First-principles data

r²SCAN+rVV10 gives GaIn₂Co₆Sc₃ (space group No. 12) an average DOS within approximately ±0.4 eV of the Fermi level of 0.404 states/eV per atom.
DFT (PBEsol) gives In4P3Te (space group Pm-3m) an average DOS within approximately ±0.4 eV of the Fermi level of 0.383 states/eV per atom.